MgTi₄N₅ (space group Immm) | DFT-r2SCAN | average interband ε2 from 800 to 2500 nm 20.1 | average 700–1350 nm optical absorption per particle volume for a small spherical nanoparticle in water 9.5 μm² per μm³ | average 400–700 nm optical absorption per particle volume for a small spherical nanoparticle in water 26.4 μm² per μm³
AuBe (space group P2₁3) | DFT-r2SCAN | average interband ε2 from 800 to 2500 nm 40.9 | average 700–1350 nm optical absorption per particle volume for a small spherical nanoparticle in water 2.7 μm² per μm³ | average 400–700 nm optical absorption per particle volume for a small spherical nanoparticle in water 18.6 μm² per μm³
ScTaC₂ (space group R3̄m) | DFT-r2SCAN | average interband ε2 from 800 to 2500 nm 24.2 | average 700–1350 nm optical absorption per particle volume for a small spherical nanoparticle in water 6.5 μm² per μm³ | average 400–700 nm optical absorption per particle volume for a small spherical nanoparticle in water 16.4 μm² per μm³
Mg₇Mo₅Rh₈ (space group P4/mmm) | DFT-r2SCAN | average interband ε2 from 800 to 2500 nm 51.6 | average 700–1350 nm optical absorption per particle volume for a small spherical nanoparticle in water 3.8 μm² per μm³ | average 400–700 nm optical absorption per particle volume for a small spherical nanoparticle in water 15.1 μm² per μm³
HfRh₂Zn (space group Fm3̄m) | DFT-r2SCAN | average interband ε2 from 800 to 2500 nm 44.4 | average 700–1350 nm optical absorption per particle volume for a small spherical nanoparticle in water 4.2 μm² per μm³ | average 400–700 nm optical absorption per particle volume for a small spherical nanoparticle in water 15.7 μm² per μm³
Ca2Pd2Al (space group C2/c) | DFT-r2SCAN | average interband ε2 from 800 to 2500 nm 45.1 | average 700–1350 nm optical absorption per particle volume for a small spherical nanoparticle in water 4.2 μm² per μm³ | average 400–700 nm optical absorption per particle volume for a small spherical nanoparticle in water 32.4 μm² per μm³
YRu₂Ge₂ (space group I4/mmm) | DFT-r2SCAN | average interband ε2 from 800 to 2500 nm 21.1 | average 700–1350 nm optical absorption per particle volume for a small spherical nanoparticle in water 8.2 μm² per μm³ | average 400–700 nm optical absorption per particle volume for a small spherical nanoparticle in water 16.5 μm² per μm³
ScNbNi₂P₁₆ (space group P312) | DFT-r2SCAN | average interband ε2 from 800 to 2500 nm 44.1 | average 700–1350 nm optical absorption per particle volume for a small spherical nanoparticle in water 5.1 μm² per μm³ | average 400–700 nm optical absorption per particle volume for a small spherical nanoparticle in water 12.3 μm² per μm³
CaNiCd₂ (space group Cmcm) | DFT-r2SCAN | average interband ε2 from 800 to 2500 nm 35.2 | average 700–1350 nm optical absorption per particle volume for a small spherical nanoparticle in water 5.1 μm² per μm³ | average 400–700 nm optical absorption per particle volume for a small spherical nanoparticle in water 22.2 μm² per μm³
Ca₆Ni₂Si (space group P3̄m1) | DFT-r2SCAN | average interband ε2 from 800 to 2500 nm 19.1 | average 700–1350 nm optical absorption per particle volume for a small spherical nanoparticle in water 6.6 μm² per μm³ | average 400–700 nm optical absorption per particle volume for a small spherical nanoparticle in water 60.7 μm² per μm³
ordered Mg₀.₂Zn₀.₈Ag (space group P2₁) | DFT-r2SCAN | average interband ε2 from 800 to 2500 nm 66.2 | average 700–1350 nm optical absorption per particle volume for a small spherical nanoparticle in water 2.8 μm² per μm³ | average 400–700 nm optical absorption per particle volume for a small spherical nanoparticle in water 10.1 μm² per μm³
Mg5Ga3 (space group Pnma) | DFT-r2SCAN | average interband ε2 from 800 to 2500 nm 76.5 | average 700–1350 nm optical absorption per particle volume for a small spherical nanoparticle in water 1.9 μm² per μm³ | average 400–700 nm optical absorption per particle volume for a small spherical nanoparticle in water 6.8 μm² per μm³